PET-MAD-S 1.6 (machine-learned potential) predicts that In₂Ga₂AlAs₅ in R3m ([11̄00] axis strained by +2%, remaining dimensions unchanged) has a strain energy per atom of 3.289 meV/atom and a tension-positive uniaxial stress of 2.092 GPa.

PET-OMat-S (machine-learned potential) predicts that rock salt lead(II) telluride (+1% equibiaxial strain in (001), other strain components zero) has a strain energy per atom of 2.202 meV/atom and a direction-averaged in-plane stress σip (positive for tension) of 0.969 GPa.

MACE-MPA-0 (machine-learned potential) gives BaSrZr2O6 in Amm2 (-1.5% biaxial strain in the (001) plane, other dimensions held) a strain energy per atom of 7.890 meV/atom and a direction-averaged in-plane stress σip (positive for tension) of -5.770 GPa.

MACE-MPA-0 (machine-learned potential) gives TaNO in C2/m (under uniaxial strain of -1.6% in the [100] direction) a strain energy per atom of 2.605 meV/atom and a tension-positive uniaxial stress of -3.793 GPa.

PET-OMat-S (machine-learned potential) gives Hf2Zr3N5 in C2/m (-2.4% biaxial strain in the (010) plane) a strain energy per atom of 20.41 meV/atom and a direction-averaged in-plane stress σip (positive for tension) of -11.82 GPa.

MACE-MPA-0 (machine-learned potential) predicts that Ag₂Al₂SeS₃ in C2 (-3% equibiaxial strain in (001)) has a strain energy per atom of 8.706 meV/atom and a direction-averaged in-plane stress σip (positive for tension) of -2.053 GPa.

PET-OMAD-S (machine-learned potential) gives zinc-blende CdTe in F-43m (+1% uniaxial strain along [001]) a strain energy per atom of 0.289 meV/atom and a tension-positive uniaxial stress of 0.260 GPa.

SevenNet-l3i5 (machine-learned potential) gives niobium(IV) oxide in I4₁/amd (-0.5% equibiaxial strain in (001)) a strain energy per atom of 1.023 meV/atom and a direction-averaged in-plane stress σip (positive for tension) of -2.670 GPa.

PET-MAD-S 1.6 (machine-learned potential) predicts that Ta₃Ru₂ in P4/mmm (-1% equibiaxial strain in (100)) has a strain energy per atom of 1.665 meV/atom and a direction-averaged in-plane stress σip (positive for tension) of -1.719 GPa.

MACE-MPA-0 (machine-learned potential) gives WMoO₆ in P4mm (+2% equibiaxial strain in (001)) a strain energy per atom of 13.60 meV/atom and a direction-averaged in-plane stress σip (positive for tension) of 7.540 GPa.

WC predicts that zinc-blende ZnS in F-43m (+1% uniaxial strain along [111]) has a strain energy per atom of 0.714 meV/atom and a tension-positive uniaxial stress of 1.184 GPa.

PET-OMAD-S (machine-learned potential) gives a sheet of CrMoO6 (-1% biaxial strain in its plane) a strain energy per atom of 0.947 meV/atom and a mean normal membrane stress (tension positive) of -0.906 N/m.

DFT-PBEsol predicts that FeCoB in Fmmm (+1.6% equibiaxial strain in (100)) (remark: doubtful) has a strain energy per atom of 6.696 meV/atom.

MACE-MPA-0 (machine-learned potential) gives ZrSn2GeSi2N8 in Pm (-3% uniaxial strain along [001]) a strain energy per atom of 4.141 meV/atom and a tension-positive uniaxial stress of -2.013 GPa.

DFT (LDA) predicts that zinc telluride in P6₃mc (under uniaxial strain of -1% in the [0001] direction) has a strain energy per atom of 0.680 meV/atom and a tension-positive uniaxial stress of -0.788 GPa.

MACE-MPA-0 (machine-learned potential) gives Ba₂CuTeO₆ in I4/mmm (+3% equibiaxial strain in (110)) a strain energy per atom of 9.883 meV/atom and a direction-averaged in-plane stress σip (positive for tension) of 3.468 GPa.

GFN1-xTB (tight binding) gives WMoS₄ in P6̄m2 (+3% equibiaxial strain in (0001)) (remark: doubtful: it relaxed to a cell whose proportions differ from the given one's by over 8%) a strain energy per atom of 19.70 meV/atom and a direction-averaged in-plane stress σip (positive for tension) of 5.798 GPa.

DFT-PBE predicts that MgZnO2 in P-4m2 (-1.2% biaxial strain in the (001) plane) has a strain energy per atom of 1.119 meV/atom and a direction-averaged in-plane stress σip (positive for tension) of -1.284 GPa.

PET-OMAD-S+D3(BJ) (machine-learned potential) gives ZrI4 in P2/c (-2.4% uniaxial strain along [100]) a strain energy per atom of 1.739 meV/atom and a tension-positive uniaxial stress of -0.653 GPa.

DFT-PBEsol predicts that LaCo₂As₂ in I4/mmm (+3% equibiaxial strain in (001)) (remark: doubtful) has a strain energy per atom of 16.79 meV/atom.

r2SCAN+rVV10 predicts that W4S7Se in P3m1 (+2.4% biaxial strain in the (0001) plane) has a strain energy per atom of 19.05 meV/atom and a direction-averaged in-plane stress σip (positive for tension) of 6.658 GPa.

DFT-PBEsol gives Na2HCl in R-3m (+3% biaxial strain in the (0001) plane) a strain energy per atom of 4.489 meV/atom and a direction-averaged in-plane stress σip (positive for tension) of 1.317 GPa.

DFT-PBEsol predicts that InGa2AlSb4 in R3m (+1.5% biaxial strain in the (0001) plane) has a strain energy per atom of 4.170 meV/atom and a direction-averaged in-plane stress σip (positive for tension) of 1.478 GPa.

PET-OMat-S (machine-learned potential) predicts that HgZnSnS₄ in I4̄ (under uniaxial strain of -4.5% in the [110] direction) has a strain energy per atom of 6.574 meV/atom and a tension-positive uniaxial stress of -1.841 GPa.

PBE+D3 predicts that indium(III) nitride (+3% equibiaxial strain in (101̄0)) has a strain energy per atom of 17.68 meV/atom and a direction-averaged in-plane stress σip (positive for tension) of 6.122 GPa.

PBEsol+D3(BJ) gives Rb₂Ca₂AsSb in P4mm (+0.5% equibiaxial strain in (001)) a strain energy per atom of 0.180 meV/atom and a direction-averaged in-plane stress σip (positive for tension) of 0.192 GPa.

DFT-PBEsol gives Fe₂Si₃ in P4̄c2 (+2.25% equibiaxial strain in (001), other strain components zero) (remark: doubtful) a strain energy per atom of 17.56 meV/atom.

CHGNet 0.3.0 (machine-learned potential) gives WMoGeSi₃ in Amm2 (under uniaxial strain of -2.25% in the [010] direction) a strain energy per atom of 2.157 meV/atom and a tension-positive uniaxial stress of -2.338 GPa.

PET-OMat-S (machine-learned potential) predicts that FeCo₄Ni₃ in P3m1 (+5.4% shear deformation between [112̄0] and [11̄00]) has a strain energy per atom of 4.887 meV/atom and a shear stress σs of 2.013 GPa.

GFN1-xTB (tight binding) gives Bi3SbTe6 in Cm (+1% biaxial strain in the (100) plane) a strain energy per atom of 1.127 meV/atom and a direction-averaged in-plane stress σip (positive for tension) of 0.591 GPa.

PET-OMat-S (machine-learned potential) predicts that CrB-type vanadium monoboride in Cmcm (-0.75% equibiaxial strain in (001)) has a strain energy per atom of 2.106 meV/atom and a direction-averaged in-plane stress σip (positive for tension) of -5.009 GPa.

PET-MAD-S 1.6+D3(BJ) (machine-learned potential) gives alpha-beryllium dibromide (under uniaxial strain of +3% in the [001] direction) a strain energy per atom of 3.701 meV/atom and a tension-positive uniaxial stress of 1.541 GPa.